Simulation summary

Compound & Symmetry & System & Method & Result \\
\hline
MoZr3N6 & #62 & - & DFT (r2SCAN) & density 5.51 g/cm3; energy above the lowest-energy combination of other phases 63 meV atom⁻¹; cohesive energy per atom 6.48 eV per atom \\
AgCu2AsS4 & I-42m & (102) surface & r2SCAN+rVV10 & surface energy 0.5 J m⁻² \\
RuMnSrKO6 & #216 & - & DFT (r2SCAN) & net magnetisation per magnetic atom with non-collinear spins allowed 0.04 Bohr magnetons \\
V4Rh & Cmcm & no spin & DFT (r2SCAN) & volume per atom 13 Å^3/atom \\